| compound | symmetry | case | method | remark | shortest In–O bond length, q = +1 [angstrom] | Δr(In) from the lattice site, q = +1 [angstrom] | shortest In–O bond length, q = -1 [angstrom] | Δr(In) from the lattice site, q = -1 [angstrom] | shortest In–O bond length, q = -3 [angstrom] | Δr(In) from the lattice site, q = -3 [angstrom] |
|---|---|---|---|---|---|---|---|---|---|---|
| HfO2 | P42/nmc | In on Hf's site | HSE06 | this charge state isn't settled | 2.09 | 0.04 | 2.10 | 0.01 | 2.48 | 0.00 |